Computed values

O_i near the Al2SiO5/GaN(0001) interface, d = 1.3 Å into a-Al2SiO5 from interface 2 (GaN N face (000-1) / Al2SiO5), 2×Al + 1×Si in the +2 state, 3×Al in the -2 state; TASK (remark: one site in one model; includes a wider rearrangement of the stack; the defect moves or rebonds away from this site; its depth differs with its charge; the same calculation in HSE06 missed its lab check); disproportionation energy U_eff for 2 D^q → D^(q+1) + D^(q−1), q = -1: -1.71 eV
interstitial O defect in the near-interface region of model 2 of the SiO2/Si(001) stack, interface 2, 5.7 Å into a-SiO2, charge 0: bonded to 1 O + 1 Si, charge -2: bonded to 2 Si; DFT (r2SCAN) (remark: one site in one model; the same calculation in HSE06 missed its lab check); disproportionation energy U_eff for 2 D^q → D^(q+1) + D^(q−1), q = -1: -0.38 eV
missing Si atom near the SiO2/4H-SiC(1-100) interface, 1.0 Å deep in the 4H-SiC at interface 1, bonded to 3 C atoms and 1 O atoms; DFT (r2SCAN) (remark: one site in one model; the defect moves or rebonds away from this site; includes a wider rearrangement of the stack; not converged with the cell's size; the same calculation in HSE06 missed its lab check); disproportionation energy U_eff for 2 D^q → D^(q+1) + D^(q−1), q = +2: 0.93 eV
interstitial O atom in the vicinity of the a-SiO2/a-InGaZnO4 interface, 4.7 Å into the amorphous InGaZnO4 layer from interface #1, charge-+2 geometry bonded to 1 Ga + 1 In + 1 O, charge--2 geometry bonded to 2 Ga + 2 In; DFT (r2SCAN) (remark: one site in one model; includes a wider rearrangement of the stack; the defect moves or rebonds away from this site; not converged with the cell's size; the same calculation in HSE06 missed its lab check); disproportionation energy U_eff for 2 D^q → D^(q+1) + D^(q−1), q = -1: -0.73 eV
H_i close to the Si(001)–Si2N2O boundary, Δz = 2.7 Å into Si from interface 1, 1 N bonded in the +1 state, 1 Si in the -1 state; hybrid DFT (HSE06) (remark: one site in one model; its depth differs with its charge; this method missed its lab check); disproportionation energy U_eff for 2 D^q → D^(q+1) + D^(q−1), q = 0: -0.67 eV
Zn_Al point defect close to the interface of amorphous Al2O3 on amorphous InGaZnO4, distance to interface 2 = 2.0 Å, in a-Al2O3, O coordination number 4; hybrid DFT (HSE06) (remark: one site in one model; involves a charge at which the stack's own anions bond to each other; not converged with the cell's size; this method missed its lab check); disproportionation energy U_eff for 2 D^q → D^(q+1) + D^(q−1), q = 0: -0.20 eV
N_O defect in a-Ga-Zn-O (Ga/Zn = 1/1), O site, d(Ga–O) = 1.85, 1.86, 1.87 Å in the defect-free cell; HISS (remark: a learned potential made the glass; not checked against measurements, and a related check on crystals missed; a single hole may be bound too weakly; one site in one model); correlation energy U: 0.54 eV
an Al vacancy near the interface of pseudomorphic Al0.5Ga0.5N on GaN(0001), 3.5 Å into the Al0.5Ga0.5N from interface 2, the N face, (000-1), of GaN against Al0.5Ga0.5N, at a site bonded to 4 N; TASK (remark: one site in one model; the defect moves or rebonds away from this site; a broken-symmetry spin state; the same calculation in HSE06 missed its lab check); disproportionation energy U_eff for 2 D^q → D^(q+1) + D^(q−1), q = +1: 0.24 eV
interstitial H near the interfaces of the Hf0.5Zr0.5O2/SiO2 stack on Si(001), defect 0.7 Å deep in amorphous SiO2 from its interface (no. 1) with the top surface of (001)-oriented Si, bonding to 2 Si at net charge +1 and 1 Si at -1; HISS (remark: one site in one model; its rebonding leaves an atom further out short of a bond; not converged with the cell's size; its depth differs with its charge; the same calculation in HSE06 missed its lab check); disproportionation energy U_eff for 2 D^q → D^(q+1) + D^(q−1), q = 0: 0.11 eV
interstitial O in amorphous InGaZnO4 (cooled at 270 K/ps), at a site where it rests at charge 0 as a peroxide ion, with O bonded to In at 2.15 Å, In at 2.21 Å, Zn at 2.36 Å, and O bonded to Zn at 1.99 Å, Zn at 2.12 Å; HISS (remark: a learned potential made the glass; not checked against measurements, and a related check on crystals missed; a single hole may be bound too weakly; one site in one model; a lower form of another sort isn't counted); correlation energy U: -1.26 eV
O_i close to the Si(001)–HfO2 boundary, 0.6 Å deep on the Si side of interface 2, lower Si(001)/HfO2, 2 Si bonds at q = +2, 2 Si bonds at q = 0; TASK (remark: one site in one model; the same calculation in HSE06 missed its lab check); disproportionation energy U_eff for 2 D^q → D^(q+1) + D^(q−1), q = +1: -1.54 eV
an As vacancy near the interface of Al2O3 on In0.5Ga0.5As(110), 3.1 Å into the In0.5Ga0.5As from interface 1, the upper (110) face of In0.5Ga0.5As against Al2O3, at a site bonded to 2 Ga + 2 In; hybrid DFT (HSE06) (remark: one site in one model; includes a wider rearrangement of the stack; not converged with the cell's size; this method missed its lab check); disproportionation energy U_eff for 2 D^q → D^(q+1) + D^(q−1), q = +1: 0.76 eV; disproportionation energy U_eff for 2 D^q → D^(q+1) + D^(q−1), q = 0: 0.09 eV; disproportionation energy U_eff for 2 D^q → D^(q+1) + D^(q−1), q = -1: 0.59 eV; disproportionation energy U_eff for 2 D^q → D^(q+1) + D^(q−1), q = -2: -0.10 eV
interstitial C near the interface of Al2O3 on 4H-SiC(0001), 3.6 Å into the 4H-SiC from interface 2, the C face, (000-1), of 4H-SiC against Al2O3, bonded to 1 C + 3 Si at charge +2, bonded to 1 C + 3 Si at charge -2; TASK (remark: one site in one model; includes a wider rearrangement of the stack; not converged with the cell's size; the same calculation in HSE06 missed its lab check); disproportionation energy U_eff for 2 D^q → D^(q+1) + D^(q−1), q = +1: -0.34 eV; disproportionation energy U_eff for 2 D^q → D^(q+1) + D^(q−1), q = 0: 1.08 eV; disproportionation energy U_eff for 2 D^q → D^(q+1) + D^(q−1), q = -1: 0.20 eV
an N vacancy near the interface of Si3N4 on GaN(1-100), 2.5 Å into the amorphous Si3N4 from interface 2, at a site bonded to 3 Si; hybrid DFT (HSE06) (remark: one site in one model; not converged with the cell's size; this method missed its lab check); disproportionation energy U_eff for 2 D^q → D^(q+1) + D^(q−1), q = +2: -0.80 eV
interstitial N atom in the vicinity of the a-HfO2/a-InGaZn4O7 interface, 0.6 Å into the amorphous HfO2 from interface 2, bonded to 3 O at charge +5, bonded to 1 Hf + 1 In + 1 O + 1 Zn at charge -1; DFT (r2SCAN) (remark: one site in one model; includes a wider rearrangement of the stack; its depth differs with its charge; the same calculation in HSE06 missed its lab check); disproportionation energy U_eff for 2 D^q → D^(q+1) + D^(q−1), q = +1: 0.13 eV
O vacancy near the interface of monoclinic ZrO2 with its (001) face on amorphous SiO2, 5.9 Å into monoclinic ZrO2 from interface 2, site bonded to 3 Zr; hybrid DFT (HSE06) (remark: one site in one model; this method missed its lab check); disproportionation energy U_eff for 2 D^q → D^(q+1) + D^(q−1), q = +1: 0.39 eV; disproportionation energy U_eff for 2 D^q → D^(q+1) + D^(q−1), q = 0: 0.89 eV; disproportionation energy U_eff for 2 D^q → D^(q+1) + D^(q−1), q = -1: 0.15 eV